DFT results

## Ni2PtCu2Ga2 [C2/m, no. 12]
r²SCAN results
shear modulus: 56.5 GPa
Young's modulus: 153 GPa
Poisson ratio: 0.36
density: 11 g/cm³
hydrostatic bulk modulus: 177 GPa
universal anisotropy index: 1.1

## C12H32Er2O22 [P-1]
r2SCAN+rVV10 shifted to the HSE06 gap results
remark: 4f levels left out
onset of direct absorption at 1 per μm: 7.16 eV
theoretical onset above band gap: 0.18 eV
onset of direct absorption at 10 per μm: 7.51 eV
direct absorption at 589 nm: 0.00 per μm
efficiency of an ideal solar cell 0.5 μm thick by direct absorption: 0.0 %

## BaCa2Zr2O7 [Imm2, no. 44]
r²SCAN results
formation energy: -3.43 eV/atom

## Na2PdSe2 [Cmc21, no. 36]
r²SCAN results
electrons per atom (filled shells, Pd 4d): 9.0
band centre from the valence band top (filled shells, Pd 4d): -2.45 eV
electrons per atom (filled shells, Se 4p): 4.8
band centre from the valence band top (filled shells, Se 4p): -2.36 eV

## ZrMnNi6 [P4/mmm, no. 123]
r2SCAN + spin-orbit coupling results
spin magnetisation: 0.70 T

## La4CuSi3 [Pmm2, no. 25]
r²SCAN results
mean Bader basin volume (La): 26.2 Å³
mean Bader basin volume (Cu): 23.0 Å³
mean Bader basin volume (Si): 26.8 Å³

## Er2Au2Sn [P42/mnm]
r²SCAN results
states at the Fermi level: 0.29 per eV per atom

## Ta3SCl7 [Cm, no. 8]
r2SCAN+rVV10 shifted to the HSE06 gap results
refractive index at long wavelengths: 2.48
electronic permittivity: 6.13
refractive index at 589 nm: 1.85
birefringence at long wavelengths: 0.437
birefringence at 589 nm: 0.551
onset of direct absorption at 1 per μm: 1.74 eV

## SrRuIrAs2 [I-4m2, no. 119]
r²SCAN results
bulk modulus: 93 GPa

## BaPt2GaGe [I4mm, no. 107]
r²SCAN results
states at the Fermi level: 0.46 per eV per atom

## Tb5DyN6 [C2/m, no. 12]
r²SCAN results
remark: 4f levels left out
energy above hull: 1 meV/atom
density: 9.68 g/cm³

## CaRh6In5 [Cmmm, no. 65]
r²SCAN results
nearest neighbours (Rh–In): 2.73 Å
nearest neighbours (Ca–Rh): 2.85 Å

## SrZnIn [C2/m, no. 12]
r²SCAN results
electrons per atom (filled shells, Zn 3d): 10
band centre from the Fermi level (filled shells, Zn 3d): -7.22 eV
electrons per atom (filled shells, In 5s): 1.5
band centre from the Fermi level (filled shells, In 5s): -5.36 eV
electrons per atom (filled shells, In 5p): 3.1
band centre from the Fermi level (filled shells, In 5p): -1.82 eV

## CeSeBr [P21/c, no. 14]
r2SCAN+rVV10 shifted to the HSE06 gap results
refractive index at long wavelengths: 2.11
electronic permittivity: 4.46
refractive index at 589 nm: 2.18
birefringence at long wavelengths: 0.096
birefringence at 589 nm: 0.115
Abbe number: 21

## Sr4AgZn3 [Pmm2]
r²SCAN results
formation energy: -0.22 eV/atom

## LaCu2GeSi [I4mm, no. 107]
r²SCAN results
volume: 17.5 Å³/atom

## Ca2YIn3 [P4/mmm, no. 123]
r²SCAN results
mean Bader basin volume (Ca): 15.5 Å³
mean Bader basin volume (Y): 18.8 Å³
mean Bader basin volume (In): 38.7 Å³

## CaSc2MgZn4 [R-3m, no. 166]
r²SCAN results
interband ε2 (3 eV): 13
interband ε2 (5 eV): 6.0

## double perovskite Sr2GdTaO6, 155Gd Mössbauer spectrum
r²SCAN results
isomer shift against a source in SmPd3 (Gd): 0.44 mm/s
quadrupole coupling (Gd): 1.58 mm/s
field gradient Vzz (Gd): 3.59 ×10²¹ V/m²
field gradient's asymmetry (Gd): 0.24

## MgVPd6 [P4/mmm, no. 123]
r²SCAN results
electrons per atom (filled shells, V 3d): 3.7
band centre from the Fermi level (filled shells, V 3d): -2.17 eV
electrons per atom (filled shells, Pd 4d): 9.4
band centre from the Fermi level (filled shells, Pd 4d): -2.86 eV

## LaSeS [I4/mmm, no. 139]
r²SCAN results
interband ε2 (3 eV): 2.1
interband ε2 (5 eV): 7.7

## Na2LiCuBr5 [Cmc21, no. 36]
r2SCAN+U+rVV10 results
field gradient Vzz (Li): -0.04 ×10²¹ V/m²
field gradient's asymmetry (Li): 0.39
quadrupole coupling size (Li): 0.039 MHz
highest NQR line (Li): 0.020 MHz
field gradient Vzz (Cu): 14.9 ×10²¹ V/m²
field gradient's asymmetry (Cu): 0.28

## Zn2Te2O7 [P1]
r2SCAN shifted to the HSE06 gap results
refractive index at 589 nm (at 36° from b): 2.00
refractive index at 589 nm (at 33° from a): 2.10
refractive index at 589 nm (at 7° from c): 2.15

## LaIr3Si2 [Imma, no. 74]
r²SCAN results
electrons per atom (filled shells, Si 3p): 2.8
band centre from the Fermi level (filled shells, Si 3p): -4.79 eV

## C10H2Ag4O8 [P21/c]
r2SCAN+rVV10 results
bulk over shear modulus: 2.84
longitudinal sound speed: 3.87 km/s
transverse sound speed: 1.89 km/s
mean sound speed: 2.13 km/s
Debye temperature: 282 K
minimum lattice thermal conductivity: 0.84 W/(m K)

## TiV2W [P4/mmm, no. 123]
r²SCAN results
magnetic moment: 0.62 μB/atom

## WFe2Zn [Fm-3m]
r²SCAN results
shear modulus: 101 GPa
Young's modulus: 255 GPa
Poisson ratio: 0.27
density: 11.6 g/cm³
hydrostatic bulk modulus: 181 GPa
universal anisotropy index: 1.0

## CaLa2MgRu [P4/mmm]
r²SCAN results
quadrupole coupling size (La): 47.9 MHz
highest NQR line (La): 9.87 MHz
field gradient Vzz (Mg): -3.46 ×10²¹ V/m²
field gradient's asymmetry (Mg): 0.00
quadrupole coupling size (Mg): 16.6 MHz
highest NQR line (Mg): 4.99 MHz

## Y6AsSe5 [C2/m, no. 12]
r²SCAN results
nearest neighbours (Y–As): 2.80 Å
nearest neighbours (Y–Se): 2.88 Å

## C6H9ClN2 [P-1, no. 2]
r2SCAN+rVV10 results
electron density of states mass: 4.3 m_e
effective density of conduction states at 300 K: 2.2e+20 per cm³
distance to the next conduction band: 0.06 eV
hole mass: 2.6 m_e
hole density of states mass: 2.8 m_e
effective density of valence states at 300 K: 1.1e+20 per cm³

## BaLaFe2O6 [Fm-3m, no. 225]
r2SCAN+U results
electrons per atom (filled shells, Ba 5p): 5.9
band centre from the Fermi level (filled shells, Ba 5p): -10.71 eV
electrons per atom (filled shells, La 5d): 1.1
band centre from the Fermi level (filled shells, La 5d): -3.47 eV
electrons per atom (filled shells, La 4f): 0.2
band centre from the Fermi level (filled shells, La 4f): -2.56 eV

## Y4Co3In16 [P4/mmm, no. 123]
r²SCAN results
nearest neighbours (Co–In): 2.50 Å
nearest neighbours (In–In): 2.85 Å
nearest neighbours (Y–In): 3.22 Å